{"compound": "diamond cubic elemental silicon", "system": "interstitial germanium, charge +1, spin 1/2, about C3v symmetry, nucleus: Si with 4 Si at 2.36 Å, 6.75 Å from the atom with the most spin", "method": "HSE06", "remark": "this charge is never the stable one; probably depends on the cell's size; the isotropic part lacks core polarization", "weakest principal silicon-29 hyperfine coupling [MHz]": -11.5, "middle principal silicon-29 HFC value by magnitude [MHz]": -11.5, "largest-magnitude principal component of A(²⁹Si) [MHz]": -12.7}
{"compound": "alpha-quartz SiO2", "space_group": "P3221", "system": "interstitial Pt, charge -1, spin 1/2, about C1 symmetry, nucleus: Si with 4 O at 1.66 to 1.86 Å and 1 Pt at 2.20 Å, 2.2 Å from the atom with the most spin", "method": "HSE06", "remark": "this charge is never the stable one; the isotropic part lacks core polarization", "weakest principal silicon-29 hyperfine coupling [MHz]": -85.2, "middle principal silicon-29 HFC value by magnitude [MHz]": -86.9, "largest-magnitude principal component of A(²⁹Si) [MHz]": -105}
{"compound": "4H-carborundum", "system": "phosphorus substitutional on silicon next to a vacant silicon site, 4H polytype, charge -1, spin 1, on the hexagonal site of Si and the quasi-cubic site of Si, about Cs symmetry, nucleus: Si with 4 C at 1.83 to 1.92 Å, 1.83 Å from the atom with the most spin, mean of 2 alike", "method": "HSE06", "remark": "the isotropic part lacks core polarization", "weakest principal silicon-29 hyperfine coupling [MHz]": 10.8, "middle principal silicon-29 HFC value by magnitude [MHz]": 12.7, "largest-magnitude principal component of A(²⁹Si) [MHz]": 13.5}
{"compound": "beta-trisilicon tetranitride", "system": "carbon substitutional on nitrogen next to a phosphorus substitutional on silicon, charge +1, spin 1/2, on the N site with 3 Si at a mean 1.73 Å, about Cs symmetry, nucleus: Si with 4 N at 1.72 to 1.78 Å, 4.28 Å from the atom with the most spin, mean of 2 alike", "method": "HSE06", "remark": "the isotropic part lacks core polarization", "weakest principal silicon-29 hyperfine coupling [MHz]": -1.35, "middle principal silicon-29 HFC value by magnitude [MHz]": -1.44, "largest-magnitude principal component of A(²⁹Si) [MHz]": -2.83}